Computed values

compound & case & theory & remark & hole barrier (interface that the polarization points toward) [eV] \\
\hline
(001)-oriented polar orthorhombic ZrO$_2$ (space group Pca2_1) between short-circuited nitrogen-terminated MoN(0001) electrodes & single-domain film of 8 cation layers, sharp interfaces, MoN (NiAs structure) strained to the film lattice, P relative to cubic fluorite & PBEsol in Quantum ESPRESSO on r2SCAN+rVV10 geometries & the same calculation in HSE06 missed its lab check; the electrode is strained by up to 7.6%; an electrode reconstructed & 0.89 \\